First-principles data

- NbHf3C4 (No. 166): r2SCAN transport spin polarization (negative if minority spins dominate) 0.00 %, minimum plasma frequency over all directions 3.89 eV, intraband plasma frequency maximised over crystal directions 4.40 eV, ρλ product 17.0 10⁻¹⁶ Ω m², ρ × λ (best axis) 15.8 10⁻¹⁶ Ω m², ρλ along the worst axis 20.0 10⁻¹⁶ Ω m²